Computed values

LAK gives MgLaNi2Si2 (space group P-3m1) a formation energy per atom of -0.56 eV atom⁻¹.
RPA@r²SCAN predicts that V4CrFe (space group P4/mmm) has a formation energy per atom of -0.12 eV atom⁻¹.
DFT-PBEsol predicts that ordered Ni5Sn0.5Si0.5 (space group C2/m) has a formation energy per atom of -0.20 eV atom⁻¹.
PET-OMat-S (machine-learned potential) gives PbCd4S3Se2 (space group C2/m) a formation energy per atom of -0.50 eV atom⁻¹.
DFT-r2SCAN predicts that BaCoNiAs2 (space group I-4m2) has a formation energy per atom of -0.71 eV atom⁻¹.
DFT (LDA) gives YSc4InN6 (space group Pmmm) a formation energy per atom of -1.92 eV atom⁻¹.
r²SCAN+rVV10 gives LuSeO3F (space group P21/m) a formation energy per atom of -2.58 eV atom⁻¹.
MACE-MPA-0 (machine-learned potential) predicts that CsRb2Na3As2 (space group R-3m) has a formation energy per atom of -0.30 eV atom⁻¹.
PET-OMAD-S (machine-learned potential) gives WNbCu3Al3 (space group P4mm) a formation energy per atom of 0.01 eV atom⁻¹.
rev-vdW-DF2 predicts that Hf4Te3Se (space group I4mm) (remark: doubtful: it includes the strain energy of another functional's geometry) has a formation energy per atom of -0.78 eV atom⁻¹.
DFT-r2SCAN predicts that HfCuNi (space group I4mm) has a formation energy per atom of -0.33 eV atom⁻¹.
BEEF-vdW predicts that Ta2MoCo (space group P4/mmm) has a formation energy per atom of -0.14 eV atom⁻¹.
DFT (LDA) predicts that ZnZr2Ti (space group P4/mmm) (remark: doubtful: it relaxed to a cell whose proportions differ from the given one's by over 8%) has a formation energy per atom of -0.12 eV atom⁻¹.
r²SCAN+SOC gives Ca4Mg2SbAsBi2 (space group Cm) (remark: doubtful: it includes the strain energy of another functional's geometry) a formation energy per atom of -1.01 eV atom⁻¹.
r²SCAN+rVV10 gives ordered HfS0.5Se1.5 (space group P-1) a formation energy per atom of -1.62 eV atom⁻¹.
DFT-PBEsol predicts that CaRhSn5 (space group P4/mmm) has a formation energy per atom of -0.42 eV atom⁻¹.
DFT-HSE06 gives TlPO4 (space group I-4) (remark: doubtful: it relaxed to a cell whose proportions differ from the given one's by over 8%) a formation energy per atom of -1.67 eV atom⁻¹.
SCAN gives Ge2Si (space group P3m1) (remark: doubtful: it includes the strain energy of another functional's geometry) a formation energy per atom of 0.02 eV atom⁻¹.
DFT-HSE06 gives ZrPtSe3Te (space group P3m1) (remark: doubtful: it includes the strain energy of another functional's geometry) a formation energy per atom of -1.00 eV atom⁻¹.
DFT (LDA) predicts that C4BiSbO6 (space group Cm) (remark: doubtful: it includes the strain energy of another functional's geometry) has a formation energy per atom of -1.00 eV atom⁻¹.
DFT-r2SCAN gives ordered MgS0.25Se0.75 (space group Cm) a formation energy per atom of -1.51 eV atom⁻¹.
DFT (LDA) predicts that GeNbSi2C3Sn (space group Cm) (remark: doubtful: it includes the strain energy of another functional's geometry) has a formation energy per atom of 0.40 eV atom⁻¹.
MACE-MPA-0 (machine-learned potential) predicts that Ca4NPSe (space group Cmcm) has a formation energy per atom of -1.32 eV atom⁻¹.
DFT-PBEsol gives AsSAt (space group P21/m) a formation energy per atom of -0.24 eV atom⁻¹.
PET-OMAD-S (machine-learned potential) gives AuInS2 (space group R-3m) a formation energy per atom of -0.38 eV atom⁻¹.
PET-OMat-S+D3(BJ) (machine-learned potential) predicts that PtGe3S4Se2Te2 (space group P1) has a formation energy per atom of -0.25 eV atom⁻¹.
DFT (LDA) predicts that Cs2Na2OAt2 (space group I4/mmm) has a formation energy per atom of -1.36 eV atom⁻¹.
MACE-MPA-0 (machine-learned potential) predicts that MgLu2HfO6 (space group R-3) has a formation energy per atom of -3.52 eV atom⁻¹.
AM05 predicts that TiVNb2O8 (space group Immm) (remark: doubtful: it includes the strain energy of another functional's geometry) has a formation energy per atom of -2.60 eV atom⁻¹.
DFT-PBEsol gives Sr2ZnCdO2Te2 (space group Cm) a formation energy per atom of -1.55 eV atom⁻¹.
DFT-HSE06 predicts that PdGa7 (space group Fm-3m) has a formation energy per atom of -0.09 eV atom⁻¹.
DFT-PBEsol gives NbTa2W3 (space group Amm2) a formation energy per atom of -0.07 eV atom⁻¹.